Calculated properties

At the PET-OMat-S+D3(BJ) (machine-learned potential) level, S substituting for Se in rock-salt SrSe [Fm-3m] (1 in 16) shows an energy of substitution of -0.34 eV. According to DFT (PBEsol), Li substituting for Zn in InGaZnO4 [R3m] (1 in 4) has an energy of substitution of 0.89 eV. According to r2SCAN meta-GGA, the point defect Al_Si (next to 4 Si) in SiGe [P6̄m2] (1-in-36 replacement) (remark: doubtful) has an energy of substitution of 0.34 eV. According to DFT (PBE), the point defect Zn_Pt (next to 2 Ge, 2 Ni, 2 Pt and 4 Si) in PtNiGeSi [Pm] (1-in-8 replacement) has an energy of substitution of 2.02 eV. At the PET-MAD-S 1.6 (machine-learned potential) level, Sc substituting for Ti in B2 TiRu [Pm-3m] (1 in 16) shows an energy of substitution of 0.25 eV. According to PET-MAD-S 1.6 (machine-learned potential), I substituting for Te in Sn2S3Te [P3m1] (1 in 4) (remark: doubtful: it includes the strain energy of another functional's geometry) has an energy of substitution of -0.68 eV. According to PET-OMat-S+D3(BJ) (machine-learned potential), the point defect Sb_Te in Ga₂TeSe [P6̄m2] (1-in-8 replacement) has an energy of substitution of 1.12 eV. According to r²SCAN+D3(BJ), the point defect Te_I (next to 2 Cd) in CdMgBr₂I₂ [Pmm2] (1-in-8 replacement) (remark: doubtful: it includes the strain energy of another functional's geometry) has an energy of substitution of 1.79 eV. According to PBE+D3, Zn substituting for Ga in GaSb [P3m1] (1 in 18) (remark: doubtful: it includes the strain energy of another functional's geometry) has an energy of substitution of 0.29 eV. According to DFT (PBEsol), P substituting for Ge (next to 1 Ge and 3 Si) in Ge3Si [R3m] (1 in 21) (remark: doubtful) has an energy of substitution of 0.49 eV. At the DFT-LDA level, the point defect Mg_Ag (next to 8 Ag, 2 Au and 2 Sn) in Au-Ag-In-Sn compound AuAg₉InSn [Pm] (1-in-18 replacement) (remark: doubtful: it includes the strain energy of another functional's geometry) shows an energy of substitution of -0.82 eV. At the DFT-LDA level, the point defect Sb_Mo in Mo₃InSe₃ (molybdenum indium selenide) [P6₃/m] (1-in-12 replacement) (remark: doubtful: it includes the strain energy of another functional's geometry) shows an energy of substitution of 2.63 eV. According to DFT (PBEsol), the point defect O_N (next to 1 Al, 4 Sc and 1 Y) in YSc₂AlN₄ (yttrium scandium aluminum nitride) [Cm] (1-in-16 replacement) has an energy of substitution of -2.95 eV. At the SevenNet-l3i5 (machine-learned potential) level, O substituting for H in Li4RhH4 [I4/m] (1 in 16) shows an energy of substitution of -2.63 eV. According to MACE-MPA-0 (machine-learned potential), the point defect Ba_Cs in hexagonal perovskite CsMgCl₃ (1-in-6 replacement) has an energy of substitution of -0.02 eV. At the optB86b-vdW level, the point defect Al_Hf in Mg₂GeHfO₆ [R3] (1-in-4 replacement) (remark: doubtful: it includes the strain energy of another functional's geometry) shows an energy of substitution of 3.95 eV.